an isolated Mg adatom on Nb(110) was studied in r²SCAN+rVV10 (remark: this method missed its lab check on metal adatoms), where its adsorption energy from the free atom (negative if bound) equals -2.034 eV.

Within r²SCAN+rVV10, an isolated C adatom on Re(0001) (remark: not checked against measurements) is found to have an adsorption energy from the free atom (negative if bound) of -7.711 eV.

Within GGA-PBEsol, an isolated Ge adatom on Pt(111) (remark: not checked against measurements) is found to have an adsorption energy from the free atom (negative if bound) of -5.816 eV.

Within GGA-PBEsol, a lone Co adatom on 3% biaxially compressed Cu(110) (remark: the same calculation in r2SCAN+rVV10 missed its lab check on metal adatoms) is found to have an adsorption energy from the free atom (negative if bound) of -4.136 eV.

an isolated Mo adatom on Rh(111) covered with 0.25 ML of N was studied in r²SCAN+rVV10 (remark: this method missed its lab check on metal adatoms; the slab's magnetism may be an artefact; the added element's arrangement is assumed), where its adsorption energy from the free atom (negative if bound) equals -5.893 eV.

Within r²SCAN+rVV10, a single Ti adatom on monolayer WSe2 (remark: this method missed its lab check on metal adatoms) is found to have an adsorption energy from the free atom (negative if bound) of -1.541 eV.

a single Ge adatom on Mo(100) was studied in RPBE (remark: not checked against measurements), where its adsorption energy from the free atom (negative if bound) equals -5.390 eV.

Within RPBE, an isolated nickel adatom on the (111) surface of gold subjected to 1.5% tensile biaxial strain (remark: the same calculation in r2SCAN+rVV10 missed its lab check on metal adatoms) is found to have an adsorption energy from the free atom (negative if bound) of -2.587 eV.

a single P adatom on Al(110) was studied in RPBE (remark: not checked against measurements), where its adsorption energy from the free atom (negative if bound) equals -4.201 eV.

Within RPBE, a single Ta adatom on Hf(0001) (remark: the same calculation in r2SCAN+rVV10 missed its lab check on metal adatoms; the slab's magnetism may be an artefact) is found to have an adsorption energy from the free atom (negative if bound) of -5.135 eV.

an individual Si atom on an uncovered TiC(100) substrate was studied in r²SCAN+rVV10 (remark: not checked against measurements), where its adsorption energy from the free atom (negative if bound) equals -4.045 eV.

Within r²SCAN+rVV10, a single Pt adatom on monolayer WS2 (remark: this method missed its lab check on metal adatoms) is found to have an adsorption energy from the free atom (negative if bound) of -2.787 eV.

Within RPBE, a single Mn adatom on TiN(111) with 1 ML of O occupying the sites of the next N layer (remark: the same calculation in r2SCAN+rVV10 missed its lab check on metal adatoms; an idealized termination) is found to have an adsorption energy from the free atom (negative if bound) of -2.075 eV.

a single Na adatom on Ag(111) was studied in GGA-PBEsol (remark: the same calculation in r2SCAN+rVV10 missed its lab check on metal adatoms), where its adsorption energy from the free atom (negative if bound) equals -1.983 eV.

Within GGA-PBEsol, a single V adatom on 4H-SiC(0001), with one H on each top Si atom (remark: the same calculation in r2SCAN+rVV10 missed its lab check on metal adatoms) is found to have an adsorption energy from the free atom (negative if bound) of -1.887 eV.

Within RPBE, an isolated Fe adatom on Ru(10-10) (remark: the same calculation in r2SCAN+rVV10 missed its lab check on metal adatoms; the program warned about an electronic state; the slab's magnetism may be an artefact) is found to have an adsorption energy from the free atom (negative if bound) of -4.076 eV.